Q: What does r2SCAN+rVV10 give for HfPtSe3Te in Pm (remark: doubtful: it includes the strain energy of another functional's geometry)?
A: The E_f is -0.85 eV atom⁻¹.

Task: estimate the WC result for ordered ZnSe₀.₄Te₀.₆ in No. 160 (remark: doubtful: it includes the strain energy of another functional's geometry).
Answer: E_f -0.38 eV atom⁻¹

Q: What does DFT-r2SCAN give for Li₂TaNbO₆ in No. 107 (remark: doubtful: it includes the strain energy of another functional's geometry)?
A: The E_f is -2.75 eV atom⁻¹.

Q: What does DFT-PBEsol give for CoAgGe₂ in No. 26?
A: The E_f is -0.07 eV atom⁻¹.

Task: estimate the rev-vdW-DF2 result for Mn₂P₂As₃Br₃ in No. 157.
Answer: E_f -0.22 eV atom⁻¹

Task: estimate the PBE+D3(BJ) result for rhombohedral BiI3 in R-3.
Answer: E_f -0.80 eV atom⁻¹
Experimentally, it has a formation enthalpy of -150.7 kJ/mol (298 K).

Q: What does DFT-PBE give for SiGeO4 in P21?
A: The E_f is -2.15 eV atom⁻¹.

Q: What does PET-OMAD-S (machine-learned potential) give for In8SbP3As4 in R3m?
A: The E_f is -0.17 eV atom⁻¹.

Q: What does AM05 give for AsP₂N₅ in No. 8 (remark: doubtful: it includes the strain energy of another functional's geometry)?
A: The E_f is 0.04 eV atom⁻¹.

Q: What does MACE-MPA-0 (machine-learned potential) give for InAl₂Ga₃N₆ in No. 8?
A: The E_f is -0.72 eV atom⁻¹.

Task: estimate the vdW-DF2 result for TiPtSe₄ in No. 12 (remark: doubtful: it includes the strain energy of another functional's geometry).
Answer: E_f -0.51 eV atom⁻¹

Task: estimate the PW91 result for RbAuIBr₂ in No. 2 (remark: doubtful: it includes the strain energy of another functional's geometry).
Answer: E_f -0.91 eV atom⁻¹

Q: What does DFT-PBE give for In3Al4PAs6 in Cm?
A: The E_f is -0.38 eV atom⁻¹.

Q: What does AM05 give for RbNaHI in No. 99?
A: The E_f is -0.88 eV atom⁻¹.

Q: What does DFT (LDA) give for an atomically thin sheet of In₂GaAlSe₆ in No. 8 (1L) (remark: doubtful: it includes the strain energy of another functional's geometry)?
A: The E_f is -0.50 eV atom⁻¹.

Task: estimate the PET-OMAD-S (machine-learned potential) result for InGaBi2 in P3m1.
Answer: E_f 0.07 eV atom⁻¹

Task: estimate the PBE+D3(BJ) result for HfSSe in No. 11.
Answer: E_f -1.51 eV atom⁻¹

Q: What does PW91 give for Na3As-type Rb₃Sb (remark: doubtful: it includes the strain energy of another functional's geometry)?
A: The E_f is -0.51 eV atom⁻¹.

Q: What does DFT-PBE give for YAl₄N₅ in No. 71?
A: The E_f is -1.11 eV atom⁻¹.

Task: estimate the r2SCAN+D3(BJ) result for ScGaY2N4 in Pm (remark: doubtful: it includes the strain energy of another functional's geometry).
Answer: E_f -1.46 eV atom⁻¹

Task: estimate the rev-vdW-DF2 result for FeOCl in No. 59 (remark: not the ground state).
Answer: E_f -1.06 eV atom⁻¹
Measurements on FeOCl (Pmmn) find a formation enthalpy of -408.4 kJ/mol (rhombic, 298 K).

Q: What does WC give for CsKAgBiI2Br4 in I-4m2 (remark: doubtful: it includes the strain energy of another functional's geometry)?
A: The E_f is -1.11 eV atom⁻¹.

Q: What does PBE+D3(BJ) give for Sc2SeTe2 in R-3m?
A: The E_f is -1.35 eV atom⁻¹.

Q: What does MACE-MPA-0 (machine-learned potential) give for In₂AlGaO₆ in No. 146?
A: The E_f is -2.11 eV atom⁻¹.